First-principles data

HSE06 predicts that interstitial H in the SiO2/Si(110) interface region (on the a-SiO2 side, 4.4 Å from interface 1, bonds: 1 O at charge +1, 1 Si at charge -1) (remark: one site in one model; this method missed its lab check) has an isotropic H-1 hyperfine coupling constant of the atom with the largest spin density, charge state 0 of 1454.3 MHz.